Calculated properties

We ran PBEsol on Na2Li3F5 in I4/mmm (remark: doubtful) and found that its directionally averaged hole effective mass (harmonic mean) is 3.235 m_e. When rock salt MgS in Fm$\bar{3}$m, No. 225 ((111) plane strained biaxially by +2.25%) is calculated with PBEsol, the directionally averaged hole effective mass (harmonic mean) is 0.473 m_e, the E(ε) − E(0) is 8.854 meV per atom and the average in-plane stress (tensile positive) is 3.526 GPa. We ran PBE on rhombohedral HgPbS$_{2}$ in R3m, No. 160 and found that its directionally averaged hole effective mass (harmonic mean) is 0.656 m_e. When orthorhombic Sn$_{3}$HfO$_{8}$ in C222, No. 21 (-2.25% (001) biaxial strain, out-of-plane dimension fixed) is calculated with r2SCAN (remark: doubtful), the directionally averaged hole effective mass (harmonic mean) is 2.379 m_e. When rhombohedral Zn$_{2}$Cd$_{2}$HgS$_{5}$ in R3m, No. 160 ((0001) plane strained biaxially by +1%) is calculated with PBEsol, the directionally averaged hole effective mass (harmonic mean) is 0.255 m_e, the E(ε) − E(0) is 1.446 meV per atom and the average in-plane stress (tensile positive) is 1.025 GPa. When trigonal ZnCdSe$_{2}$ in P3m1, No. 156 (ε_[0001] = +1%, uniaxial) is calculated with PBE+D3(BJ), the directionally averaged hole effective mass (harmonic mean) is 0.200 m_e, the E(ε) − E(0) is 0.650 meV per atom and the longitudinal stress in uniaxial tension (+) or compression (−) is 0.795 GPa. When cubic SrI$_{2}$ in Fm$\bar{3}$m, No. 225 ((001) plane strained biaxially by +1.5%) is calculated with r2SCAN, the directionally averaged hole effective mass (harmonic mean) is 0.639 m_e, the E(ε) − E(0) is 3.242 meV per atom and the average in-plane stress (tensile positive) is 0.822 GPa. When monoclinic Cu$_{7}$AgO$_{4}$ in C2/m, No. 12 is calculated with PBE, the directionally averaged hole effective mass (harmonic mean) is 1.765 m_e. We ran PBEsol on a sheet of WMoSe4 and found that its directionally averaged hole effective mass (harmonic mean) is 0.535 m_e. Experiment gives GaAs (F-43m) a hole mass of 0.5 m_e (298 K). We ran LDA on ZB GaAs and found that its directionally averaged hole effective mass (harmonic mean) is 0.064 m_e. We ran PBEsol on hexagonal AgK$_{5}$S$_{3}$ in P$\bar{6}$2m, No. 189 (remark: doubtful) and found that its directionally averaged hole effective mass (harmonic mean) is 4.045 m_e. When BaPbZr2O6 in Cm (-0.75% biaxial strain in the (100) plane) is calculated with PBEsol (remark: doubtful), the directionally averaged hole effective mass (harmonic mean) is 1.620 m_e. When monoclinic Sn$_{3}$GeSi$_{2}$N$_{8}$ in Pm, No. 6 (6 GPa) is calculated with PBEsol (remark: doubtful), the directionally averaged hole effective mass (harmonic mean) is 1.496 m_e. When Y2TaNbO8 in P2 (at 8 GPa) is calculated with LDA, the directionally averaged hole effective mass (harmonic mean) is 1.797 m_e. We ran PBE+D3 on CdZnIn4O8 in F-43m (remark: doubtful) and found that its directionally averaged hole effective mass (harmonic mean) is 4.044 m_e. When CdZnSSe in P3m1 (+1.2% uniaxial strain along [0001]) is calculated with PBEsol, the directionally averaged hole effective mass (harmonic mean) is 0.235 m_e, the E(ε) − E(0) is 0.917 meV per atom and the longitudinal stress in uniaxial tension (+) or compression (−) is 1.118 GPa. When trigonal Be$_{3}$Cd$_{3}$S$_{5}$Se in P3m1, No. 156 (uniaxial strain ∥ [0001]: +2%, transverse dimensions constant) is calculated with r2SCAN, the directionally averaged hole effective mass (harmonic mean) is 0.601 m_e, the E(ε) − E(0) is 3.629 meV per atom and the longitudinal stress in uniaxial tension (+) or compression (−) is 3.112 GPa. When tetragonal Al$_{2}$YLaO$_{6}$ in I$\bar{4}$2m, No. 121 is calculated with PBEsol, the directionally averaged hole effective mass (harmonic mean) is 1.074 m_e. We ran PBE on tetragonal NbGaPb$_{2}$O$_{6}$ in P4/mmm, No. 123 and found that its directionally averaged hole effective mass (harmonic mean) is 0.499 m_e. We ran LDA on trigonal Mo$_{2}$S$_{3}$Se in P3m1, No. 156 ((0001) plane strained biaxially by -1.5%) and found that its directionally averaged hole effective mass (harmonic mean) is 0.852 m_e. When cubic Zr$_{2}$La$_{2}$O$_{7}$ in Fd$\bar{3}$m, No. 227 (uniaxial strain ∥ [111]: +1%, transverse dimensions constant) is calculated with PBEsol (remark: doubtful), the directionally averaged hole effective mass (harmonic mean) is 0.803 m_e. We ran LDA on Zn4S3Se in Pm (+0.75% uniaxial strain along [001]) and found that its directionally averaged hole effective mass (harmonic mean) is 0.396 m_e, its E(ε) − E(0) is 0.287 meV per atom and its longitudinal stress in uniaxial tension (+) or compression (−) is 0.637 GPa. We ran PBE+D3(BJ) on rhombohedral MoSeTe in R3m, No. 160 (+3% [1$\bar{1}$00]/[0001] shear strain) and found that its directionally averaged hole effective mass (harmonic mean) is 1.052 m_e, its E(ε) − E(0) is 1.815 meV per atom and its τ$_{shear}$ is 0.925 GPa. We ran PBEsol on rhombohedral Ga$_{4}$InN$_{5}$ in R3m, No. 160 ((0001) plane strained biaxially by -3%) and found that its directionally averaged hole effective mass (harmonic mean) is 0.409 m_e, its E(ε) − E(0) is 26.26 meV per atom and its average in-plane stress (tensile positive) is -11.92 GPa. We ran PBE on tetragonal SnGeS$_{4}$ in I$\bar{4}$, No. 82 (remark: doubtful) and found that its directionally averaged hole effective mass (harmonic mean) is 0.603 m_e. When tetragonal MoW$_{3}$O$_{12}$ in I4mm, No. 107 (ε_[001] = +1.6%, uniaxial) is calculated with PBEsol (remark: doubtful), the directionally averaged hole effective mass (harmonic mean) is 1.630 m_e. When GaAl2PAs2 in Cm (-2.25% biaxial strain in the (001) plane) is calculated with r2SCAN, the directionally averaged hole effective mass (harmonic mean) is 0.262 m_e. We ran r2SCAN on orthorhombic ZnSiO$_{3}$ in Imm2, No. 44 (relaxed from the Imm2 structure) and found that its directionally averaged hole effective mass (harmonic mean) is 1.050 m_e. When tetragonal Sn$_{3}$MgO$_{4}$ in P4mm, No. 99 is calculated with LDA, the directionally averaged hole effective mass (harmonic mean) is 1.166 m_e. When rhombohedral TiLa$_{2}$PbO$_{6}$ in R$\bar{3}$, No. 148 is calculated with PBEsol, the directionally averaged hole effective mass (harmonic mean) is 0.813 m_e. We ran PBEsol on Na3BN2 in P21/c (-0.8% biaxial strain in the (100) plane) and found that its directionally averaged hole effective mass (harmonic mean) is 3.070 m_e, its E(ε) − E(0) is 0.510 meV per atom and its average in-plane stress (tensile positive) is -0.677 GPa. We ran r2SCAN on orthorhombic Sn$_{2}$YKO$_{6}$ in Amm2, No. 38 and found that its directionally averaged hole effective mass (harmonic mean) is 1.627 m_e.